crystal & symmetry & functional & remark & energy of mixing ΔE$_{mix}$ (reference states: Zn$_4$Al and Zn$_4$Ga, both in space group R$\bar{3}$m) [meV atom⁻¹] \\
\hline
Zn$_8$AlGa & C2/m & DFT (PBEsol) & doubtful: the cell and its end members may not have kept one structure & -0.056 \\